| formula | case | functional | remark | result |
|---|---|---|---|---|
| dissociation of Co(CH₂CHCH₂)(CO)₃* into Co(CO)₃* and CH₂CHCH₂* on the Si-terminated CoSi₂(111) slab precovered by CH₃ at 5.4 per nm² | slab cell with a surface area of 1.49 nm² | harmonic transition-state theory on RPBE//rev-vdW-DF2 | the surface itself rearranges; the barrier may be far too high, as the path may not begin at the reactant's lowest pose; a lower path may have been missed; may be too fast, as any rise to the separated fragments isn't counted; the reactant is unbound in this method, so this means little | log10 of the forward rate constant in s⁻¹ at 200 °C 1.8; log10 of the forward rate constant in s⁻¹ at 300 °C 4.3; log10 of the forward rate constant in s⁻¹ at 400 °C 6.1 |
| reaction Hf(NH2)CpCl3* → Hf(NH2)CpCl2* + Cl* on Hf/N-terminated HfN(100) | - | harmonic transition-state theory on rev-vdW-DF2 | this method missed its lab check on barriers | log10 of the forward rate constant in s⁻¹ at 200 °C 7.3; log10 of the forward rate constant in s⁻¹ at 300 °C 8.1; log10 of the forward rate constant in s⁻¹ at 400 °C 8.7; log10 of the reverse rate constant in s⁻¹ at 300 °C, per site at unit coverages 3.0 |